Calculated properties

One N2 molecule in densified amorphous SiO2 (at one cell's lowest site, centred 2.56 Å from the nearest atom of the undisturbed glass, closest contact N to O 2.74 Å, at rest) was studied in r2SCAN+rVV10 (remark: the glass is a bond-switching model), where its harmonic wavenumber of the guest with the glass held still (highest mode) equals 2490 cm-1, its harmonic wavenumber of the guest with the glass held still (2nd highest mode) equals 200 cm-1, its harmonic wavenumber of the guest with the glass held still (3rd highest mode) equals 190 cm-1, its harmonic wavenumber of the guest with the glass held still (4th highest mode) equals 170 cm-1, its harmonic wavenumber of the guest with the glass held still (5th highest mode) equals 150 cm-1 and its harmonic wavenumber of the guest with the glass held still (6th highest mode) equals 70 cm-1.
Within B2GP-PLYP-D3(BJ)//ωB97X-D3(BJ), the gas-phase ion-pair formation e⁻ + C2H2 → C2H⁻ + H⁺ + e⁻ (parent molecule: acetylene) (remark: not checked against measurements) is found to have a thermochemical threshold energy at 0 K of 16.29 eV.
Within r²SCAN, an In atom (bonded to 6 O; 2.68 Å from the defect) at interstitial H (charge -1; as a hydroxyl; nearest metals Zn at 2.4 Å, Ga at 2.5 Å, In at 2.6 Å, In at 2.7 Å and Zn at 3.0 Å) in a-InGaZnO4 obtained at a quenching rate of 3 K ps⁻¹ (remark: not checked against measurements; a learned potential made the glass; it may ionize in a larger cell; metals trap two of the electrons, and in HSE06 such forms are almost never as stable as charge +1; includes a lasting rearrangement of the glass; without the cell's charged background, about 0.2 eV higher per unit of positive charge; with the core hole its sign may differ) is found to have an initial-state In 1s binding-energy shift (relative to its element's mean in the defect-free film) of 0.23 eV and an initial-state In 1s binding-energy shift (relative to the same atom without the defect) of 0.44 eV.
Within r2SCAN+rVV10, the 4-cation-layer rutile (P42/mnm) SnO2(110) slab in vacuum (clean surface) (remark: not checked against measurements) is found to have a surface stress along the cell's 3.20 Å edge (positive if tensile) of 3.10 N/m, a surface stress perpendicular to the cell's 3.20 Å edge (positive if tensile) of -0.79 N/m and a magnitude of the shear surface stress along the cell's 3.20 Å edge of 0.00 N/m.